Calculated properties

At the PET-OMat-S (machine-learned potential) level, Co3CuNi2 [P4mm] (remark: without LO-TO splitting) shows a highest zone-center phonon of 276 cm⁻¹.
According to PET-OMat-S (machine-learned potential), NbPt12Sb2Zr [I4/mmm] (remark: without LO-TO splitting) has a highest zone-center phonon of 182 cm⁻¹.
According to r2SCAN, F6HfNa2 [Immm] (remark: without LO-TO splitting) has a highest zone-center phonon of 534 cm⁻¹.
At the PET-OMat-S (machine-learned potential) level, TaCu2Al [P63/mmc] (remark: without LO-TO splitting) shows a highest zone-center phonon of 342 cm⁻¹.
At the MACE-MPA-0 (machine-learned potential) level, Ru5Ti3 [Cmmm] (remark: without LO-TO splitting) shows a highest zone-center phonon of 258 cm⁻¹.
At the PBEsol level, CsKSb3 [Fmmm] (remark: without LO-TO splitting) shows a highest zone-center phonon of 185 cm⁻¹.
At the PBEsol level, Co2B [P63/mmc] (remark: without LO-TO splitting) shows a highest zone-center phonon of 696 cm⁻¹.
At the r²SCAN+D3(BJ) level, monoclinic benzene (C6H6) [P2_1/c] (under an applied pressure of 1 GPa) (remark: without LO-TO splitting) shows a highest zone-center phonon of 3206 cm⁻¹.
At the PET-OMat-S (machine-learned potential) level, HfMo8 [I4/mmm] (remark: without LO-TO splitting) shows a highest zone-center phonon of 266 cm⁻¹.
According to PET-OMat-S (machine-learned potential), Mn2O6TiZn [R3] (remark: without LO-TO splitting) has a highest zone-center phonon of 641 cm⁻¹.
According to MACE-MPA-0 (machine-learned potential), Ni2B [P63/mmc] (remark: without LO-TO splitting) has a highest zone-center phonon of 606 cm⁻¹.
At the SG4 level, Cs4CdZnSn2 [C2/m] (remark: without LO-TO splitting) shows a highest zone-center phonon of 217 cm⁻¹.
According to GAM, Co2InNb2 [P4/mbm] (remark: without LO-TO splitting) has a highest zone-center phonon of 291 cm⁻¹.
According to PBEsol, MgMnZn [P4/nmm] (remark: without LO-TO splitting) has a highest zone-center phonon of 323 cm⁻¹.
According to Stillinger-Weber (force field), Cd6SSe4Te [P3m1] (remark: without LO-TO splitting) has a highest zone-center phonon of 353 cm⁻¹.
At the PBEsol level, GeI4Tl2 [I4/mmm] (remark: without LO-TO splitting) shows a highest zone-center phonon of 111 cm⁻¹.